Computed values

Crystal & Case & Theory & Remark & Result \\
\hline
reaction of Si(OH)$_3$-OH with the HF$_2$⁻ ion in water that breaks the Si-O bond & 3 further explicit waters, etchant at 1 mol/L, associative path & LC-ωPBE-D3(BJ)/SMD//B3LYP-D4 & this method missed its lab check & relative Gibbs energy of the pre-reactive complex (25 °C, separated reactants as zero) 11.2 kJ/mol; ΔG$_{TS1}$ referenced to the separate reactants (Si–F bond making and H transfer, T = 25 °C) 55.4 kJ/mol; ΔG for forming the first intermediate, an adduct, from the separate reactants at 25 °C 32.9 kJ/mol; ΔG(separated reactants → TS2) at 25 °C with 2 H transfers in TS2 39.8 kJ/mol; Gibbs free energy of the second intermediate (adduct) relative to the separated reactants at 25 °C 31.1 kJ/mol; Gibbs energy ΔG of the Si–O bond-breaking transition state TS3 at 25 °C referenced to infinitely separated reactants 37.6 kJ/mol \\
aqueous cleavage of the B-O bond of [B(OH)3-OSiH3]⁻ (a cluster model of borosilicate glass) by F⁻ & 3 further explicit waters, etchant at 1 mol/L, dissociative path & ωB97M-V/C-PCM//B3LYP-D4 & this method missed its lab check; continuum solvation is poor at so high a charge & relative Gibbs energy of the pre-reactive complex (25 °C, separated reactants as zero) 23.0 kJ/mol; Gibbs energy of the first transition state relative to the separated reactants (B-O breaks, 25 °C) 54.3 kJ/mol; free-energy change at 25 °C from the separated reactants to the intermediate with the bond broken and the site left vacant 18.9 kJ/mol; G(TS2) − ΣG(isolated reactants) for the B–F bond-forming step at 25 °C 54.6 kJ/mol; Gibbs energy ΔG of the post-reactive complex relative to the reactants at infinite separation (25 °C) 29.2 kJ/mol \\
wet chemical oxidation of the Si-Si bond in silicon (cluster model SiH$_2$(OH)-SiH$_2$SiH$_3$) by aqueous HO$_2$⁻ & 3 further explicit waters, etchant at 1 mol/L, multistep oxidation & r²SCAN-D4/SMD//B3LYP-D4 & this method missed its lab check & relative Gibbs energy of the pre-reactive complex (25 °C, separated reactants as zero) -14.4 kJ/mol; first transition-state free energy referenced to the reactants at infinite separation (silicon–oxygen bond formation, 25 °C) 15.5 kJ/mol; ΔG of the adduct intermediate with respect to the separate reactants at 25 °C -2.8 kJ/mol; free energy of the second transition state (Si–O bond forming, Si–Si and O–O bonds breaking, hydrogen transfer) with respect to the isolated reactants at 25 °C -18.2 kJ/mol; Gibbs energy ΔG of the post-reactive complex relative to the reactants at infinite separation (25 °C) -526.5 kJ/mol \\
hydrolytic Si–Si scission of SiH(GeH$_3$)(SiH$_3$)-SiH$_3$, a cluster model for SiGe, in water & 3 further explicit waters, in pure water, direct path with no adduct & PBE0-D3(BJ)/SMD//B3LYP-D4 & this method missed its lab check & relative Gibbs energy of the pre-reactive complex (25 °C, separated reactants as zero) 20.5 kJ/mol; transition-state free energy relative to infinitely separated reactants at 25 °C (Si–O bond forms as Si–Si bond breaks, with 4 H transfers) 141.7 kJ/mol; Gibbs energy ΔG of the post-reactive complex relative to the reactants at infinite separation (25 °C) -15.4 kJ/mol \\
Si–Si bond breaking by HF attack on SiF$_3$-SiH$_3$ in water (cluster model for Si) & 3 further explicit waters, etchant at 1 mol/L, associative path & ωB97M-V/C-PCM//B3LYP-D4 & this method missed its lab check & relative Gibbs energy of the pre-reactive complex (25 °C, separated reactants as zero) 23.2 kJ/mol; Gibbs free energy of the first transition state (Si-F bond formation and 2 H transfers) relative to the separated reactants at 25 °C 37.6 kJ/mol; ΔG of the adduct intermediate with respect to the separate reactants at 25 °C 23.5 kJ/mol; Gibbs energy of the second transition state relative to the separated reactants (Si-O forms, Si-Si breaks and H transfer, 25 °C) 114.2 kJ/mol; Gibbs energy ΔG of the post-reactive complex relative to the reactants at infinite separation (25 °C) -89.7 kJ/mol \\
aqueous cleavage of the Sn-O bond of Sn(OH)3-OIn(OH)2(H2O) (a cluster model of an oxide of In, Ga, Zn or Sn, such as IGZO or ITO) by acid hydrolysis with H3O⁺ & 3 further explicit waters, etchant at 1 mol/L & ωB97M-V/SMD//B3LYP-D4 & this method missed its lab check; includes the metal's uptake of water; the metal may hold too few waters; forms with a further bridge, which can be much lower, were left out & relative Gibbs energy of the pre-reactive complex (25 °C, separated reactants as zero) -110.9 kJ/mol; Gibbs energy ΔG of the post-reactive complex relative to the reactants at infinite separation (25 °C) -72.9 kJ/mol \\
the aqueous oxidation of the Si-Sn bond of SiH2(OH)-SnH3 (a cluster model of SiGeSn) by H2O2 & 3 further explicit waters, etchant at 1 mol/L, multistep oxidation & LC-ωPBE-D3(BJ)/SMD//B3LYP-D4 & this method missed its lab check & relative Gibbs energy of the pre-reactive complex (25 °C, separated reactants as zero) 23.1 kJ/mol; TS1 Gibbs energy at 25 °C referenced to the separated reactants (silicon–oxygen bond formation, silicon–tin bond cleavage and hydrogen transfer) 67.6 kJ/mol; G$_{rel}$ of the intermediate after bond scission and attachment of a new group to the center (25 °C, reference: separated reactants) 73.0 kJ/mol; Gibbs energy of the second transition state relative to the separated reactants (Sn-O forms, O-O breaks and H transfer, 25 °C) 110.3 kJ/mol; Gibbs energy ΔG of the post-reactive complex relative to the reactants at infinite separation (25 °C) -437.5 kJ/mol \\
aqueous cleavage of the Si-O bond of Si(OCH3)2(CH=CH2)-OCH3 by OH⁻ & 3 further explicit waters, etchant at 1 mol/L, associative path & PBE0-D3(BJ)/SMD//B3LYP-D4 & this method missed its lab check & relative Gibbs energy of the pre-reactive complex (25 °C, separated reactants as zero) 34.1 kJ/mol; first transition-state free energy referenced to the reactants at infinite separation (silicon–oxygen bond formation, 25 °C) 75.6 kJ/mol; ΔG of the adduct intermediate with respect to the separate reactants at 25 °C 30.0 kJ/mol; G(TS2) − G(separated reactants) for Si–O bond breaking with H transfer at 25 °C 45.9 kJ/mol; Gibbs energy ΔG of the post-reactive complex relative to the reactants at infinite separation (25 °C) -14.5 kJ/mol \\